We ran r²SCAN+rVV10 on a single Pd adatom on one layer of pseudomorphic Pd on Cu(100) (remark: the added element's arrangement is assumed) and found that its minimum adatom–Pd distance at the TS of the lowest-barrier hop is 2.55 Å, its perpendicular height at the transition state for the most favourable hop, referenced to the clean surface's highest atom is 2.00 Å, its Bader charge at the transition state of the lowest-barrier hop is 0.00 e and its absolute value of the Hirshfeld-projected spin moment on the adatom, easiest-hop TS is 0.00 Bohr magnetons.